Si5GeN8 (Pm)
functional: DFT (PBEsol)
calculated max. energy gap near EF: 3.990 eV
calculated energy separation between the highest filled and lowest empty states: 3.990 eV

(100) orthorhombic platinum silicide surface, d_slab = 11.2 Å
functional: DFT (PBE)
work function φ: 5.04 eV
measured: PtSi (Pnma): work function 5.4 eV (300 K)

HfTi4N5 (I4/m), (001) surface, 6.5 Å film
functional: r2SCAN meta-GGA
work function φ: 2.70 eV

(001) face-centered cubic silver surface, d_slab = 6.1 Å
functional: DFT (PBEsol)
surface energy: 1.13 J/m2
measured: Ag (Fm-3m): mean surface energy 1.12 J/m² (at the melting point)

SnSi2Ge2 (Cm)
functional: DFT (PBEsol)
calculated E_gap: 0.19 eV

(100) SnGeO4 surface (Cmmm, no. 65), d_slab = 9.8 Å
functional: RPBE
remark: doubtful: it includes the strain energy of another functional's geometry
surface energy: 0.83 J/m2

Zn4Se2TeS (I-42m)
functional: Stillinger-Weber (force field)
volume per atom: 23.5 Å³/atom

indium phosphide, thin film exposing the (110) face, thickness of about 10 Å, with substitution of the outermost P by Sb
functional: PBE+D4
EA: 3.92 eV

rock-salt TaC (Fm-3m), (110) surface, 6.3 Å film
functional: vdW-DF-cx
density of states within about 0.2 eV of the Fermi energy: 0.401 states/eV per atom

gallium aluminum oxide GaAlO3 (R-3, no. 148), (0001) facet, d_slab = 8.9 Å
functional: HSE06@PBE
EA: 2.65 eV

niobium tungsten sulfide NbW2S6 (Cm, no. 8)
functional: DFT-LDA
remark: doubtful: it includes the strain energy of another functional's geometry
heat of formation: -1.19 eV/atom

Nb2InScS4Se4 (Cm, no. 8)
functional: rev-vdW-DF2
density of states within about 0.4 eV of the Fermi energy: 0.262 states/eV per atom
ΔH_mix relative to InNbS2Se2 (Pm) and ScNbS2Se2 (Pm): 9.380 meV atom⁻¹

GaInSeTe (R3m, no. 160), freestanding sheet, layer number N = 1
functional: PBE+D3(BJ)
remark: doubtful
EA: 3.71 eV

Ni2Pt4IrCoSi8 (Cm, no. 8)
functional: PW91
density of states within about 0.4 eV of the Fermi energy: 0.282 states/eV per atom

aluminum oxyfluoride (Pmmn, no. 59)
functional: PBE+D3(BJ)
volume per atom: 10.0 Å³/atom

GeSiO4 (C2221), P substituting for O (site 1 of 2), 1 in 16
functional: PBE+D3(BJ)
remark: doubtful: it includes the strain energy of another functional's geometry
substitution energy: 5.25 eV

(110) tetragonal tungsten disilicide surface (I4/mmm, no. 139), d_slab = 6.9 Å
functional: PW91
work function φ: 4.37 eV
measured: WSi2 (I4/mmm): work function 4.62 eV

B3N2P (Cm, no. 8)
functional: MACE-MPA-0 (machine-learned potential)
remark: doubtful
Hill shear modulus: 41.73 GPa
E_VRH: 108.5 GPa
νH: 0.300
polycrystalline longitudinal elastic wave velocity vl: 7.705 km/s
speed of sound (shear waves, polycrystal): 4.122 km/s
elastic-constant Debye temperature TD: 629.9 K

indium fluoride (R-3m, no. 166)
functional: DFT (PBEsol)
bulk elastic modulus: 93 GPa

CoNi2Al3 intermetallic (P-3m1, no. 164), (10-10) facet, d_slab = 3.5 Å
functional: DFT (PBEsol)
density of states within about 0.2 eV of the Fermi energy: 0.601 states/eV per atom

beta-Ge3N4 (P63/m), (0001) surface, 6.2 Å film
functional: DFT (PBE)
remark: doubtful: it includes the strain energy of another functional's geometry
surface energy: 1.89 J/m2

rocksalt nickel oxide
functional: optB86b-vdW
remark: not the ground state
degree of spin polarisation around EF: -14.50 %

PdGa5 (I4/mcm)
functional: r2SCAN meta-GGA
density of states within about 0.4 eV of the Fermi energy: 0.236 states/eV per atom

sodium lithium sulfide NaLiS3 (Cmc2_1, no. 36)
functional: DFT (PBEsol)
hole eff. mass (directional harmonic avg.): 1.314 m_0